| formula | system | method | Bader effective charge of iridium in the ground state [e] | Bader charge on core-ionised Ir, counting the hole's positive charge [e] |
|---|---|---|---|---|
| clean Ir(111) | surface Ir atom (bonded to 9 Ir, and to O of the adsorbate; 0.1 Å above the adsorbate-free surface's top heavy atom) beside intact adsorbed tBuOH, adsorbate coverage of 0.98 per nm² | r²SCAN on r²SCAN+rVV10 geometries | 0.12 | -0.04 |